Calculated properties

When [FeCl2(H2O)4] in aqueous solution (octahedrally coordinated, four unpaired electrons, S = 2) is calculated with B3LYP-D4/C-PCM with 12 explicit outer waters, the d_avg(Fe–Cl) is 2.571 Å, the mean Fe–O(aqua) distance is 2.160 Å, the total number of HBs donated to the outer solvating waters is 7 and the number of H-bonds accepted by the solute from the outer waters is 9.
We ran B3LYP-D4/C-PCM with 12 explicit outer waters on the [FeCl2(H2O)4]⁺ cation in water (octahedral, spin multiplicity 6) and found that its d_avg(Fe–Cl) is 2.301 Å, its mean Fe–O(aqua) distance is 2.115 Å, its total number of HBs donated to the outer solvating waters is 7 and its number of H-bonds accepted by the solute from the outer waters is 3.
When [FeCl5(H2O)]²⁻ dissolved in water (octahedral, spin multiplicity 6) is calculated with B3LYP-D4/C-PCM with 12 explicit outer waters, the d_avg(Fe–Cl) is 2.426 Å, the mean Fe–O(aqua) distance is 2.122 Å, the total number of HBs donated to the outer solvating waters is 2 and the number of H-bonds accepted by the solute from the outer waters is 8.